r2SCAN+rVV10 with HSE06 band edges run on tetragonal GeO2(100)/tetragonal BaHfN2(001) finished: valence band discontinuity ΔEv (positive if higher in GeO2) = -3.70 eV, conduction band discontinuity ΔEc (positive if higher in GeO2) = -2.09 eV
r2SCAN+rVV10 with HSE06 band edges run on P6322 SrTa4O11(10-12) on Pbcn Rh2S3(001), fit 2 finished: valence band discontinuity ΔEv (positive if higher in SrTa4O11) = -3.16 eV, conduction band discontinuity ΔEc (positive if higher in SrTa4O11) = 0.604 eV